DFT results

With r2SCAN+rVV10 with HSE06 band edges, we obtain for ZrNCl on SnS (remark: unreliable, as it has next to no gap; this method failed a lab check: barrier for holes) a hole barrier from the lower sheet into the upper of 2.33 eV.